CSi2 (space group P-3m1, trigonal) was studied in DFT-r2SCAN, where its volume equals 15.3 Å³ per atom.
Within DFT-PBEsol, ZrSe2 (zirconium(IV) selenide) (space group Fm-3m, cubic) is found to have a volume of 22.9 Å³ per atom.
Within PET-OMat-S (machine-learned potential), ordered Hf0.5Zr0.5O2 (space group P-4m2, tetragonal) ((001)-plane biaxial strain: +2%) is found to have a volume of 11.8 Å³ per atom.
Within DFT (LDA), ordered Mg0.5Cd0.5F2 (space group Cmmm, orthorhombic) is found to have a volume of 12.7 Å³ per atom.